Q: What does DD-RSH-CAM give for Cd incorporated on the C sublattice in 4H-silicon carbide (P6$_3$mc, #186) (on the 2b site with 4 Si neighbours at a mean 1.88 Å)?
A: The r$_{min}$(Cd–Si), charge state q = -2 is 2.24 Å and the Cd dopant offset from the lattice site at q = -2 is 0.02 Å.